Task: estimate the WC result for ilmenite-type sodium manganese trichloride.
Answer: magnetic moment 1.00 μ_B/atom

Task: estimate the hybrid DFT (HSE06) result for IrCo$_{7}$ (space group Fm$\bar{3}$m, cubic) (fixed IrRh$_{7}$ cell).
Answer: magnetic moment 1.97 μ_B/atom

Q: What does MN15-L give for Ni$_{3}$Ag$_{3}$O$_{4}$ (space group R$\bar{3}$m, rhombohedral)?
A: The magnetic moment is 0.50 μ_B/atom.

Q: What does rVV10 give for Fe$_{4}$Co$_{5}$ (space group I4/mmm, tetragonal)?
A: The magnetic moment is 1.93 μ_B/atom.

Task: estimate the DFT (PBEsol) result for TaNiCo$_{4}$ (space group F$\bar{4}$3m, cubic).
Answer: magnetic moment 0.63 μ_B/atom

Task: estimate the TASK result for GdRbS$_{2}$ (space group R$\bar{3}$m, rhombohedral).
Answer: magnetic moment 1.75 μ_B/atom

Task: estimate the hybrid DFT (HSE06) result for Gd$_{3}$ScO (space group Pm$\bar{3}$m, cubic) (P = 3 GPa) (remark: not the ground state).
Answer: magnetic moment 4.92 μ_B/atom

Q: What does N12-SX give for CdMn$_{2}$TiO$_{6}$ (space group R3, rhombohedral) (fixed CdMn$_{2}$SnO$_{6}$ cell)?
A: The magnetic moment is 0.80 μ_B/atom.